- isolated slab with 6 metal-atom layers built from bulk P42/nmc HfO2 in the (101) orientation, a × b × c = 3.6 × 3.6 × 5.2 Å for indexing, 2 H2O on each face, 2 La_Hf and 1 V_O in a 45 Å² surface cell, dopants in the central cation layers: LDA on r²SCAN+rVV10 geometries (remark: not checked against measurements; the doped film is only metastable) La dopant formation energy with hexagonal La2O3 as source and monoclinic HfO2 as sink -0.168 eV per La
- isolated slab with 6 metal-atom layers built from bulk P42/nmc Hf0.5Zr0.5O2 in the (101) orientation, indexed on a 3.6 × 3.6 × 5.2 Å cell, Hf and Zr in alternate planes, with 2 H2O taken up on each face, doped with 1 La for Hf and 1 interstitial H per 45 Å² cell, dopants in the second cation layer at the face with the higher vacuum level before doping: r²SCAN+rVV10 (remark: not checked against measurements) E_sol (from H2O and hexagonal La2O3, releasing m-HfO2) -0.545 eV per La